ordered Si<sub>0.5</sub>Ge<sub>0.5</sub>O<sub>2</sub> (space group C222<sub>1</sub>, no. 20) | PBE+D3(BJ) (remark: doubtful: it includes the strain energy of another functional's geometry) | mixing energy relative to GeO<sub>2</sub> and SiO<sub>2</sub> in the P41212 structure 11.82 meV per atom